isolated system of one neutral lithium atom and one neutral barium atom, lowest electronic state found, unrestricted calculation by scalar-relativistic PBE0 (remark: unlike r2SCAN's) → number of spin-up minus spin-down electrons with the atoms 0.1 Å apart 1, number of spin-up minus spin-down electrons with the atoms 0.5 Å apart 1, number of spin-up minus spin-down electrons with the atoms 2.4 Å apart 1
isolated system of one neutral bromine atom and one neutral technetium atom, lowest electronic state found, unrestricted calculation by scalar-relativistic r2SCAN → number of spin-up minus spin-down electrons with the atoms 0.7 Å apart 2, number of spin-up minus spin-down electrons with the atoms 0.8 Å apart 2, number of spin-up minus spin-down electrons with the atoms 0.9 Å apart 2, number of spin-up minus spin-down electrons with the atoms 1 Å apart 2, number of spin-up minus spin-down electrons with the atoms 1.1 Å apart 2, number of spin-up minus spin-down electrons with the atoms 1.2 Å apart 0.00
isolated system of one neutral osmium atom and one neutral lead atom, lowest electronic state found, unrestricted calculation by scalar-relativistic CCSD(T) (remark: unlike r2SCAN's) → number of spin-up minus spin-down electrons with the atoms 1.6 Å apart 0.00
isolated system of one neutral technetium atom and one neutral tantalum atom, lowest electronic state found, unrestricted calculation by scalar-relativistic Hartree-Fock (remark: unlike r2SCAN's) → number of spin-up minus spin-down electrons with the atoms 0.4 Å apart 4
isolated system of one neutral tin atom and one neutral cesium atom, lowest electronic state found, unrestricted calculation by scalar-relativistic r2SCAN → number of spin-up minus spin-down electrons with the atoms 2.6 Å apart 3, number of spin-up minus spin-down electrons with the atoms 2.8 Å apart 3, number of spin-up minus spin-down electrons with the atoms 3 Å apart 3
isolated system of one neutral zirconium atom and one neutral iodine atom, lowest electronic state found, unrestricted calculation by scalar-relativistic ωB97M-V (remark: unlike r2SCAN's) → number of spin-up minus spin-down electrons with the atoms 1.6 Å apart 1, number of spin-up minus spin-down electrons with the atoms 2.4 Å apart 1
an isolated pair of neutral K and Hf atoms, lowest electronic state found, spin-unrestricted by scalar-relativistic LDA (remark: unlike r2SCAN's) → number of spin-up minus spin-down electrons with the atoms 0.4 Å apart 1, number of spin-up minus spin-down electrons with the atoms 0.6 Å apart 1, number of spin-up minus spin-down electrons with the atoms 0.7 Å apart 1
an isolated pair of neutral S and Hf atoms, lowest electronic state found, spin-unrestricted by scalar-relativistic CCSD(T) (remark: less sure, as one determinant describes the pair poorly; unlike r2SCAN's) → number of spin-up minus spin-down electrons with the atoms 1.1 Å apart 2